Simulation summary

* CaSr2As2 (space group P-3m1, #164): PET-MAD-S 1.6 (machine-learned potential) C44 31.76 GPa, Poisson's ratio (Voigt–Reuss–Hill average) 0.299, isotropic aggregate VP 3.850 km s⁻¹, transverse sound velocity vt of the polycrystalline aggregate 2.060 km s⁻¹, Debye temperature derived from elastic moduli 217.3 K
* V4MnOs5 (space group Amm2, #38): r²SCAN mean density of states in a window of roughly ±0.4 eV centred on EF 0.749 states/eV per atom, frequency of the highest optical mode at Γ in the computed cell 331.3 cm-1, energy relative to the composition-weighted average of V2Mn3 and V2Os3 in their I4/mmm forms -25.74 meV/atom
* ScSBr (space group C2/m): rVV10 mean atomic volume 28.0 A^3/atom
* ordered Cd0.2Hg0.2Zn0.6S (space group Imm2, #44), at the lattice parameters of CdHgZn3Se5: r²SCAN calculated Eg^dir 1.111 eV
* KInSe (space group Cmcm, #63), at the lattice parameters of KAuSe: PET-OMat-S (machine-learned potential) (remark: without LO-TO splitting) highest phonon wavenumber at q = 0 (without LO–TO splitting) 210 cm-1
* K2AlTlI6 (space group R3): PBEsol arithmetic mean of the Voigt and Reuss shear moduli 4.37 GPa, polycrystalline Young's modulus (Hill) 11.83 GPa, C11 24.70 GPa, C12 14.99 GPa, C13 11.80 GPa
* CaSiTeO6 (space group P-6c2, #188), uniaxial strain ε = +3% along [0001]: SevenNet-0 (machine-learned potential) energy difference ΔE with respect to the unstrained lattice 4.299 meV/atom, uniaxial stress (+ tensile, − compressive) 3.674 GPa
* 2H-WSe2 (space group P63/mmc), +1.5% shear strain between [11-20] and [0001]: GFN1-xTB (tight binding) (remark: doubtful: it relaxed to a cell whose proportions differ from the given one's by over 8%) lowest optical phonon frequency at Γ (imaginary shown as negative) 22.78 cm-1
* LiNbOsPb (space group F-43m), on the lattice of LiNbOsSn: N12 lowest optical phonon frequency at Γ (imaginary shown as negative) 168.8 cm-1, mean electronic dielectric constant ε∞ 26.80, n_avg (long-wavelength limit, mean over directions) 5.177, signed birefringence (nε − nω) 0.000
* BeZn4S2Se3 (space group R3m): MACE-MPA-0 (machine-learned potential) B0 64 GPa
* SrMg4Sc (space group F-43m, #216), uniaxial strain ε = +2.4% along [110]: PET-OMat-S (machine-learned potential) lowest optical phonon frequency at Γ (imaginary shown as negative) 99.91 cm-1
* ScPtNiCu (space group Pmmm): HSE06 lowest optical phonon frequency at Γ (imaginary shown as negative) 143.3 cm-1
* KLuO2 (space group P6_3/mmc, #194), at the lattice parameters of KYO2: r²SCAN static dielectric constant ε0 15.5
* Ta3V2CN4 (space group P3m1, #156): LDA mean density of states in a window of roughly ±0.2 eV centred on EF 0.350 states/eV per atom
* SnGe4Pb (space group P3m1, #156): PET-OMAD-S (machine-learned potential) mean atomic volume 27.6 A^3/atom
* Li2CuNi5 (space group I4/mmm, #139): PBEsol mean atomic volume 10.5 A^3/atom
* Mn3ZnC (space group Pm-3m, #221), +1.2% (110) biaxial strain: PBEsol mean density of states in a window of roughly ±0.2 eV centred on EF 0.971 states/eV per atom, spin polarisation near the Fermi level -21.88 %, largest local spin magnetic moment μ_spin 1.906 μB, energy difference ΔE with respect to the unstrained lattice 2.001 meV/atom, average in-plane normal stress (+ tensile, − compressive) 2.361 GPa; vs experimental value: unstrained Mn3ZnC (cubic, Pm-3m): ordered moment 1.6 μB (for Mn, ferromagnetic cubic phase, between 233 K and 380 K)
* Ga2SbN2As (space group P3m1, #156), at the lattice parameters of Ga2AlN2As: r²SCAN+D3(BJ) mean density of states in a window of roughly ±0.2 eV centred on EF 0.321 states/eV per atom
* TaNb2C3 (space group P4/nmm, #129): PET-OMat-S (machine-learned potential) mean atomic volume 11.4 A^3/atom
* stannite Cu2CdSnSe4 (space group I-42m, #121): PBEsol arithmetic mean of the Voigt and Reuss shear moduli 21.32 GPa, polycrystalline Young's modulus (Hill) 57.41 GPa, C11 79.62 GPa, C12 54.91 GPa, C13 53.41 GPa, C33 78.71 GPa
* MgZn4SeTe4 (space group Imm2), -2.4% uniaxial strain along [001]: r²SCAN energy difference ΔE with respect to the unstrained lattice 1.996 meV/atom, uniaxial stress (+ tensile, − compressive) -0.913 GPa
* HfSe3 (space group P21/m): r²SCAN+D3(BJ) mean atomic volume 23.6 A^3/atom
* HfTiRuPtSb2 (space group Cc, #9), uniaxial strain ε = +1.6% along [010]: r²SCAN+rVV10 calculated E_gap 1.11 eV
* HfAuAl (space group P6_3/mmc, #194): HSE12 C33 183.7 GPa, C44 90.20 GPa, Poisson's ratio (Voigt–Reuss–Hill average) 0.267, isotropic aggregate VP 4.516 km s⁻¹, transverse sound velocity vt of the polycrystalline aggregate 2.546 km s⁻¹, Debye temperature derived from elastic moduli 321.7 K